- Hf2ZrRu3Fe3Si3 (Imm2): r2SCAN+rVV10 (remark: doubtful) electron effective mass 0.79 m₀
- Ta4TiVN6 (P-6): PBEsol (remark: without LO-TO splitting) ω_max(Γ) 751 cm-1
- Sr2AsI (R-3m): DD-PBE0+SOC theoretical direct band gap 2.670 eV
- Li2LaYSe4 (P2/m): r²SCAN (remark: without LO-TO splitting) ω_max(Γ) 255 cm-1
- Li5Ag (P-62m): HSE06 elastic modulus C33 41.36 GPa, elastic modulus C44 5.90 GPa, Poisson's ratio (Voigt–Reuss–Hill average) 0.351, v_L (polycrystal) 3.635 km s⁻¹, speed of sound (shear waves, polycrystal) 1.741 km s⁻¹, Debye temperature (elastic) 222.1 K
- MgAl2ZrO6 (P-3m1): PBEsol (remark: doubtful) directionally averaged hole effective mass (harmonic mean) 1.960 m₀
- Sc2RuNi (Fm-3m): TPSS mean atomic volume 15.9 A^3/atom
- BiSBr (P21/m), -1.6% equibiaxial strain in (100): evGW@r2SCAN theoretical band gap 2.65 eV; vs measured: unstrained BiSBr (SbSI type, Pnma): band gap 1.88 eV
- CdHg2STe2 (C222): rSCAN theoretical band gap 0.00 eV
- ordered Sr0.8Ba0.2Te (I4/mmm): WC electron effective mass 0.37 m₀
- RuAgBi2O6 (R3): HSE06 (remark: doubtful) E_f -0.85 eV per atom
- BaSrZn2In2 (P-3m1): PBEsol (remark: without LO-TO splitting) ω_max(Γ) 152 cm-1
- Mg3Zn2Se2Te3 (Imm2): PBEsol ε(0) 9.2
- Ni5AuSn6 (R-3), -0.75% equibiaxial strain in (0001): r2SCAN+SOC N(E) within ~0.4 eV of E_F 0.455 states/eV per atom
- Cd2HgS3 (P63mc): SCAN+rVV10 (remark: doubtful: it includes the strain energy of another functional's geometry) E_f -0.58 eV per atom
- LiNbO3-type ZnSnO3 (R3c), +0.75% uniaxial strain along [0001]: DD-r2SCANH theoretical direct band gap 4.093 eV; vs measured: unstrained ZnSnO3 (R3c): band gap 3.4 eV